Computed values

Formula, Space group, Case, Functional, Result
GeSi3O8, C2, -1.5% biaxial strain in the (001) plane, PET-OMat-S+D3(BJ) (machine-learned potential), "energy difference ΔE with respect to the unstrained lattice 1.236 meV atom⁻¹; average in-plane normal stress (+ tensile, − compressive) -0.948 GPa"
Y2OTe2, "P-6m2, hexagonal", uniaxial strain ε = +1% along [0001], GGA-PBE, energy difference ΔE with respect to the unstrained lattice 1.368 meV atom⁻¹; uniaxial normal stress (compression negative) 1.535 GPa